Relaxed structures from a DFT study of interstitial Ti at the 90° Shockley partial in Si (Fd-3m)

They can include metastable forms and reference structures, such as a clean host or a free molecule. Learned potentials proposed many of the starting structures, and made any amorphous part.

The defect in the dipole's cell (Si576Ti, charge -1, net moment 1 μB), relaxed in r2SCAN:
577
Lattice="18.8433 -18.9121 -0.0004 21.0148 18.9121 -0.0003 0 0 15.3992" pbc="T T T"
Si 16.457 -12.992 0.027
Si 23.085 -12.985 0.042
Si 18.67 -12.202 0.029
Si 25.257 -12.146 0.041
Si 11.924 -9.865 0.018
Si 25.227 -9.81 0
Si 7.474 -6.664 0.04
Si 9.703 -5.794 0.039
Si 30.716 3.337 0.014
Si 30.712 5.763 0.014
Si 32.94 6.646 0.023
Si 26.251 9.054 0.001
Si 28.493 9.847 0.022
Si 15.175 12.168 0.007
Si 21.756 12.21 0.023
Si 17.351 12.997 0.017
Si 23.972 12.998 0.036
Si 17.267 15.347 0.048
Si 21.012 -16.149 0.082
Si 16.56 -15.35 0.057
Si 9.694 -3.376 0.062
Si 5.074 -2.749 0.093
Si 37.999 -0.39 0.115
Si 35.763 0.41 0.126
Si 35.366 2.756 0.053
Si 8.644 2.902 0.127
Si 4.343 3.573 0.091
Si 23.878 15.358 0.07
Si 19.442 16.161 0.061
Si 4.748 -0.392 0.241
Si 2.495 0.405 0.16
Si 9.09 0.623 0.525
Si 11.355 0.632 1.428
Si 15.729 -0.396 1.706
Si 13.142 -3.478 1.826
Si 15.44 -2.743 1.83
Si 28.791 -0.487 1.771
Si 22.352 -0.382 1.818
Si 17.986 0.394 1.781
Si 24.59 0.415 1.805
Si 18.274 2.743 1.832
Si 11.771 2.915 1.788
Si 13.984 3.602 1.812
Si 15.303 -12.229 1.946
Si 15.283 -9.854 1.919
Si 21.937 -9.849 1.924
Si 28.517 -9.786 1.88
Si 17.514 -9.064 1.915
Si 10.809 -9.038 1.945
Si 24.13 -9.043 1.921
Si 30.731 -6.775 1.883
Si 17.547 -6.7 1.881
Si 24.138 -6.704 1.893
Si 32.908 -5.971 1.924
Si 13.078 -5.86 1.876
Si 19.779 -5.905 1.882
Si 26.343 -5.946 1.88
Si 26.337 -3.617 1.872
Si 19.884 -3.546 1.852
Si 28.508 -2.861 1.865
Si 22.116 -2.735 1.857
Si 24.944 2.755 1.865
Si 20.509 3.549 1.852
Si 27.246 3.491 1.872
Si 14.048 5.942 1.851
Si 20.624 5.908 1.879
Si 27.322 5.864 1.9
Si 29.591 6.606 1.936
Si 16.255 6.706 1.871
Si 22.858 6.699 1.892
Si 9.684 6.809 1.868
Si 16.28 9.049 1.901
Si 29.607 9.015 1.944
Si 22.896 9.062 1.918
Si 11.901 9.82 1.88
Si 25.128 9.845 1.93
Si 18.477 9.853 1.911
Si 18.446 12.207 1.94
Si 17.697 -16.145 1.989
Si 19.892 -15.351 1.998
Si 13.074 -13.047 1.951
Si 19.783 -12.997 1.96
Si 21.979 -12.201 1.961
Si 10.823 -6.631 1.951
Si 6.32 -5.892 1.97
Si 32.907 -3.646 1.987
Si 6.25 -3.518 2.006
Si 8.468 -2.651 2.022
Si 35.025 -2.739 1.972
Ti 30.845 -1.819 2.005
Si 34.62 -0.402 2.006
Si 32.307 0.245 1.997
Si 39.038 0.409 2.05
Si 31.923 2.594 1.959
Si 5.441 2.771 2.027
Si 34.152 3.486 1.967
Si 7.566 3.668 2.039
Si 7.506 6 1.972
Si 25.107 12.216 1.957
Si 20.644 13.002 1.952
Si 20.548 15.357 1.984
Si 22.743 16.152 2
Si 1.428 -0.399 2.077
Si 5.814 0.423 2.191
Si 8.09 -0.311 2.382
Si 12.367 -0.304 3.424
Si 14.658 0.407 3.605
Si 12.021 -2.648 3.742
Si 19.051 -0.401 3.72
Si 25.591 -0.381 3.749
Si 27.813 0.347 3.71
Si 21.295 0.41 3.749
Si 14.988 2.752 3.73
Si 10.77 3.766 3.739
Si 18.629 -9.849 3.845
Si 14.158 -9.061 3.84
Si 20.842 -9.054 3.844
Si 27.42 -9.039 3.81
Si 14.189 -6.678 3.806
Si 20.868 -6.696 3.814
Si 27.418 -6.718 3.807
Si 29.636 -6.021 3.79
Si 16.442 -5.908 3.802
Si 23.079 -5.891 3.816
Si 29.622 -3.707 3.799
Si 16.54 -3.544 3.763
Si 23.169 -3.536 3.793
Si 18.799 -2.754 3.774
Si 25.38 -2.736 3.805
Si 28.333 2.669 3.808
Si 21.59 2.76 3.78
Si 17.211 3.539 3.759
Si 23.85 3.551 3.794
Si 17.319 5.896 3.791
Si 23.961 5.912 3.817
Si 10.776 6.072 3.781
Si 19.534 6.698 3.806
Si 26.216 6.678 3.83
Si 12.995 6.75 3.782
Si 12.999 9.072 3.804
Si 19.57 9.057 3.833
Si 15.196 9.846 3.825
Si 21.785 9.849 3.846
Si 21.012 -16.151 3.93
Si 16.545 -15.359 3.903
Si 16.448 -12.999 3.876
Si 23.083 -12.989 3.892
Si 18.663 -12.209 3.878
Si 25.254 -12.151 3.891
Si 11.921 -9.869 3.867
Si 25.222 -9.817 3.85
Si 7.475 -6.666 3.889
Si 9.704 -5.795 3.888
Si 9.695 -3.377 3.911
Si 5.075 -2.75 3.942
Si 35.345 2.748 3.9
Si 30.695 3.332 3.876
Si 4.343 3.571 3.941
Si 30.702 5.759 3.868
Si 32.933 6.64 3.874
Si 26.25 9.056 3.854
Si 28.494 9.845 3.871
Si 15.165 12.183 3.852
Si 21.757 12.209 3.873
Si 17.342 13.005 3.863
Si 23.972 12.996 3.886
Si 17.258 15.357 3.897
Si 23.879 15.356 3.919
Si 19.433 16.163 3.91
Si 31.839 -2.954 4.006
Si 37.932 -0.394 3.954
Si 2.499 0.405 4.006
Si 35.657 0.391 3.957
Si 8.645 2.903 3.977
Si 4.751 -0.393 4.09
Si 31.095 -0.621 4.221
Si 9.092 0.624 4.374
Si 11.355 0.633 5.277
Si 28.974 -0.57 5.494
Si 15.728 -0.395 5.56
Si 17.986 0.394 5.639
Si 11.771 2.916 5.638
Si 28.517 -9.788 5.732
Si 30.724 -6.764 5.728
Si 17.548 -6.698 5.733
Si 24.151 -6.696 5.742
Si 13.079 -5.86 5.726
Si 19.778 -5.905 5.735
Si 26.354 -5.923 5.73
Si 26.422 -3.591 5.714
Si 13.143 -3.478 5.676
Si 19.881 -3.546 5.707
Si 28.626 -2.864 5.711
Si 15.44 -2.743 5.682
Si 22.112 -2.737 5.718
Si 22.345 -0.384 5.688
Si 24.581 0.413 5.691
Si 18.273 2.743 5.684
Si 24.943 2.754 5.722
Si 20.509 3.549 5.707
Si 27.245 3.497 5.739
Si 13.983 3.603 5.662
Si 14.047 5.943 5.702
Si 20.624 5.908 5.73
Si 16.254 6.707 5.717
Si 22.858 6.7 5.745
Si 9.684 6.808 5.719
Si 16.278 9.052 5.746
Si 11.898 9.828 5.725
Si 17.694 -16.146 5.832
Si 19.891 -15.352 5.844
Si 13.079 -13.037 5.802
Si 19.783 -12.996 5.808
Si 15.307 -12.222 5.796
Si 21.98 -12.199 5.809
Si 15.285 -9.85 5.769
Si 21.94 -9.846 5.773
Si 17.516 -9.062 5.766
Si 10.809 -9.038 5.794
Si 24.134 -9.037 5.771
Si 10.823 -6.631 5.801
Si 32.917 -5.992 5.792
Si 6.321 -5.892 5.819
Si 35.018 -2.748 5.829
Si 31.934 2.63 5.821
Si 34.161 3.501 5.819
Si 27.321 5.869 5.759
Si 7.506 5.999 5.822
Si 29.591 6.609 5.791
Si 29.606 9.017 5.795
Si 22.896 9.062 5.769
Si 25.128 9.846 5.782
Si 18.476 9.856 5.759
Si 18.442 12.21 5.785
Si 25.108 12.216 5.807
Si 20.641 13.003 5.798
Si 20.546 15.359 5.831
Si 22.742 16.152 5.847
Si 32.904 -3.666 5.908
Si 6.251 -3.519 5.854
Si 8.469 -2.651 5.87
Si 1.418 -0.4 5.91
Si 34.603 -0.408 5.91
Si 39.023 0.407 5.873
Si 5.441 2.771 5.876
Si 7.567 3.667 5.889
Si 32.29 0.267 6.015
Si 5.818 0.424 6.038
Si 8.093 -0.311 6.231
Si 12.364 -0.304 7.274
Si 27.99 0.31 7.483
Si 14.653 0.409 7.456
Si 29.642 -3.731 7.639
Si 16.541 -3.542 7.615
Si 23.198 -3.527 7.64
Si 18.8 -2.753 7.629
Si 25.419 -2.734 7.634
Si 12.02 -2.648 7.591
Si 19.054 -0.399 7.579
Si 25.709 -0.385 7.572
Si 21.301 0.41 7.616
Si 28.375 2.655 7.646
Si 14.986 2.754 7.581
Si 21.592 2.76 7.634
Si 17.209 3.54 7.608
Si 10.769 3.765 7.589
Si 17.317 5.897 7.639
Si 10.775 6.071 7.633
Si 12.992 6.754 7.631
Si 16.455 -12.992 7.724
Si 23.083 -12.989 7.741
Si 18.669 -12.203 7.727
Si 25.253 -12.151 7.741
Si 11.925 -9.861 7.718
Si 18.635 -9.843 7.695
Si 25.222 -9.818 7.7
Si 14.162 -9.055 7.69
Si 20.849 -9.047 7.694
Si 27.418 -9.038 7.66
Si 7.475 -6.664 7.74
Si 14.191 -6.674 7.657
Si 20.879 -6.689 7.663
Si 27.418 -6.719 7.656
Si 29.636 -6.034 7.652
Si 16.444 -5.905 7.653
Si 23.092 -5.883 7.664
Si 9.703 -5.794 7.738
Si 35.36 2.755 7.748
Si 30.722 3.359 7.733
Si 23.854 3.55 7.651
Si 30.713 5.776 7.724
Si 23.962 5.912 7.67
Si 19.532 6.7 7.655
Si 26.217 6.678 7.687
Si 32.943 6.651 7.726
Si 12.994 9.077 7.653
Si 19.569 9.058 7.681
Si 26.25 9.056 7.707
Si 15.199 9.831 7.677
Si 28.493 9.848 7.722
Si 21.785 9.851 7.695
Si 15.172 12.161 7.712
Si 21.756 12.21 7.72
Si 17.345 13.001 7.714
Si 23.972 12.998 7.734
Si 21.011 -16.151 7.776
Si 16.556 -15.351 7.751
Si 9.694 -3.377 7.761
Si 31.775 -2.869 7.797
Si 5.076 -2.75 7.789
Si 37.966 -0.391 7.798
Si 2.498 0.405 7.842
Si 35.713 0.401 7.806
Si 8.644 2.903 7.827
Si 4.342 3.571 7.789
Si 17.261 15.354 7.752
Si 23.881 15.358 7.766
Si 19.436 16.162 7.758
Si 4.75 -0.392 7.931
Si 31.318 -0.584 8.071
Si 9.09 0.624 8.225
Si 11.353 0.633 9.128
Si 29.125 -0.571 9.317
Si 15.723 -0.395 9.409
Si 13.141 -3.477 9.526
Si 15.438 -2.742 9.531
Si 22.406 -0.383 9.529
Si 17.978 0.397 9.487
Si 24.674 0.4 9.526
Si 18.271 2.745 9.533
Si 11.77 2.915 9.489
Si 13.981 3.606 9.513
Si 15.32 -12.21 9.646
Si 15.293 -9.841 9.619
Si 21.948 -9.837 9.623
Si 28.517 -9.785 9.582
Si 17.524 -9.054 9.615
Si 10.811 -9.034 9.645
Si 24.143 -9.025 9.621
Si 30.73 -6.764 9.587
Si 17.556 -6.692 9.582
Si 24.168 -6.68 9.592
Si 32.921 -5.982 9.634
Si 13.078 -5.858 9.576
Si 19.788 -5.899 9.584
Si 26.372 -5.899 9.578
Si 26.451 -3.558 9.563
Si 19.898 -3.54 9.556
Si 28.671 -2.861 9.554
Si 22.135 -2.732 9.563
Si 24.967 2.748 9.568
Si 27.271 3.475 9.582
Si 20.507 3.552 9.556
Si 14.045 5.947 9.553
Si 20.622 5.911 9.58
Si 27.333 5.855 9.605
Si 29.595 6.616 9.644
Si 16.255 6.701 9.568
Si 22.856 6.702 9.595
Si 9.683 6.81 9.57
Si 16.282 9.042 9.597
Si 29.607 9.022 9.647
Si 22.895 9.064 9.619
Si 11.898 9.83 9.581
Si 25.127 9.849 9.632
Si 18.477 9.852 9.608
Si 18.446 12.205 9.634
Si 20.645 13.002 9.647
Si 17.704 -16.14 9.681
Si 19.898 -15.346 9.693
Si 13.096 -13.021 9.652
Si 19.789 -12.99 9.657
Si 21.986 -12.192 9.659
Si 10.823 -6.628 9.651
Si 6.32 -5.891 9.669
Si 32.875 -3.657 9.685
Si 6.249 -3.517 9.705
Si 35.004 -2.757 9.675
Si 8.468 -2.65 9.721
Si 39.057 0.415 9.714
Si 31.972 2.652 9.673
Si 5.439 2.771 9.725
Si 34.188 3.521 9.668
Si 7.565 3.668 9.739
Si 7.505 6 9.672
Si 25.106 12.219 9.656
Si 20.552 15.357 9.676
Si 22.747 16.153 9.694
Si 1.438 -0.397 9.756
Si 34.693 -0.401 9.756
Si 32.435 0.317 9.88
Si 5.811 0.423 9.886
Si 8.088 -0.311 10.081
Si 12.362 -0.304 11.125
Si 14.65 0.408 11.305
Si 12.019 -2.648 11.442
Si 19.061 -0.398 11.416
Si 25.796 -0.375 11.431
Si 28.139 0.285 11.386
Si 21.312 0.408 11.44
Si 14.986 2.753 11.429
Si 10.768 3.765 11.439
Si 18.64 -9.837 11.545
Si 25.227 -9.812 11.55
Si 14.165 -9.052 11.54
Si 20.854 -9.042 11.544
Si 27.421 -9.029 11.51
Si 14.193 -6.671 11.506
Si 20.886 -6.683 11.513
Si 27.427 -6.706 11.505
Si 29.64 -6.008 11.506
Si 16.445 -5.903 11.501
Si 23.101 -5.874 11.513
Si 29.666 -3.699 11.507
Si 16.543 -3.54 11.462
Si 23.215 -3.518 11.49
Si 18.803 -2.751 11.472
Si 25.439 -2.716 11.486
Si 28.403 2.648 11.499
Si 21.597 2.76 11.477
Si 17.208 3.54 11.459
Si 23.861 3.546 11.491
Si 17.317 5.896 11.492
Si 23.964 5.909 11.515
Si 10.775 6.071 11.482
Si 19.532 6.7 11.506
Si 26.219 6.675 11.527
Si 12.991 6.756 11.485
Si 12.994 9.079 11.508
Si 19.569 9.058 11.532
Si 15.201 9.828 11.524
Si 21.784 9.852 11.545
Si 15.178 12.157 11.546
Si 21.011 -16.149 11.628
Si 16.569 -15.344 11.602
Si 16.464 -12.985 11.575
Si 23.085 -12.986 11.591
Si 18.676 -12.197 11.577
Si 25.255 -12.147 11.591
Si 11.928 -9.856 11.567
Si 7.473 -6.663 11.59
Si 9.703 -5.794 11.588
Si 9.693 -3.376 11.611
Si 31.813 -2.86 11.599
Si 5.075 -2.749 11.641
Si 38.02 -0.386 11.643
Si 35.794 0.416 11.64
Si 35.378 2.763 11.598
Si 30.739 3.368 11.577
Si 4.343 3.573 11.64
Si 30.722 5.782 11.572
Si 32.951 6.657 11.575
Si 26.251 9.055 11.552
Si 28.492 9.849 11.572
Si 21.756 12.211 11.571
Si 17.351 12.996 11.562
Si 23.971 12.999 11.585
Si 17.271 15.347 11.583
Si 23.88 15.359 11.618
Si 19.444 16.161 11.603
Si 2.497 0.406 11.699
Si 8.643 2.903 11.677
Si 31.402 -0.565 11.805
Si 4.749 -0.391 11.785
Si 9.086 0.623 12.075
Si 11.351 0.632 12.978
Si 29.232 -0.528 13.338
Si 15.727 -0.395 13.254
Si 17.984 0.395 13.329
Si 24.65 0.401 13.341
Si 11.769 2.914 13.338
Si 28.518 -9.783 13.43
Si 17.554 -6.691 13.43
Si 24.172 -6.675 13.442
Si 30.726 -6.748 13.441
Si 13.079 -5.859 13.426
Si 19.786 -5.899 13.431
Si 26.377 -5.887 13.427
Si 13.142 -3.477 13.375
Si 19.893 -3.54 13.4
Si 26.468 -3.545 13.415
Si 28.685 -2.809 13.422
Si 15.439 -2.742 13.379
Si 22.127 -2.731 13.403
Si 22.39 -0.382 13.36
Si 18.273 2.744 13.381
Si 24.963 2.747 13.412
Si 27.265 3.479 13.416
Si 13.982 3.603 13.362
Si 20.509 3.55 13.401
Si 14.046 5.942 13.401
Si 20.624 5.909 13.428
Si 27.33 5.858 13.446
Si 16.254 6.704 13.42
Si 22.857 6.7 13.441
Si 9.684 6.811 13.419
Si 16.281 9.047 13.45
Si 11.897 9.841 13.435
Si 17.703 -16.14 13.537
Si 19.898 -15.345 13.547
Si 13.1 -13.017 13.502
Si 19.79 -12.989 13.509
Si 15.323 -12.208 13.496
Si 21.986 -12.191 13.51
Si 15.294 -9.839 13.468
Si 21.95 -9.835 13.474
Si 17.524 -9.054 13.465
Si 10.81 -9.035 13.495
Si 24.145 -9.021 13.47
Si 10.823 -6.629 13.501
Si 32.931 -6.005 13.475
Si 6.319 -5.89 13.52
Si 32.925 -3.684 13.467
Si 35.042 -2.762 13.517
Si 31.989 2.649 13.507
Si 34.197 3.527 13.517
Si 7.507 6.001 13.522
Si 29.593 6.614 13.489
Si 29.607 9.02 13.495
Si 22.895 9.063 13.467
Si 25.128 9.847 13.479
Si 18.478 9.853 13.46
Si 18.447 12.206 13.486
Si 25.106 12.217 13.506
Si 20.645 13.003 13.499
Si 20.549 15.358 13.529
Si 22.744 16.153 13.548
Si 6.249 -3.517 13.556
Si 8.467 -2.65 13.571
Si 1.438 -0.396 13.618
Si 34.787 -0.404 13.575
Si 32.574 0.327 13.577
Si 39.056 0.414 13.585
Si 5.439 2.772 13.576
Si 7.566 3.668 13.589
Si 5.81 0.423 13.74
Si 8.087 -0.311 13.932
Si 12.365 -0.304 14.973
Si 31.236 -0.537 15.249
Si 27.937 0.326 15.167
Si 14.655 0.407 15.154
Si 16.443 -5.906 15.35
Si 16.542 -3.542 15.311
Si 23.187 -3.529 15.334
Si 31.853 -2.888 15.347
Si 18.801 -2.753 15.32
Si 25.403 -2.725 15.321
Si 12.02 -2.648 15.291
Si 19.057 -0.4 15.262
Si 25.676 -0.377 15.283
Si 21.304 0.409 15.281
Si 28.361 2.66 15.348
Si 14.988 2.752 15.279
Si 21.593 2.76 15.325
Si 17.21 3.54 15.308
Si 23.855 3.547 15.335
Si 10.769 3.765 15.289
Si 17.318 5.896 15.342
Si 10.776 6.071 15.331
Si 12.993 6.751 15.331
Si 18.634 -9.843 15.395
Si 14.161 -9.057 15.389
Si 20.848 -9.048 15.393
Si 27.425 -9.026 15.358
Si 14.191 -6.675 15.355
Si 20.876 -6.69 15.361
Si 27.427 -6.702 15.352
Si 29.644 -5.996 15.374
Si 23.088 -5.884 15.36
Si 29.647 -3.675 15.363
Si 23.962 5.91 15.363
Si 19.533 6.699 15.355
Si 26.218 6.675 15.373
Si 12.998 9.073 15.352
Si 19.57 9.057 15.383
Si 15.199 9.836 15.378
Si 21.785 9.85 15.395
